First-principles data

1. GaIn2 (space group I4/mmm): DFT-PBE density of states within about 0.2 eV of the Fermi level 0.395 states/eV per atom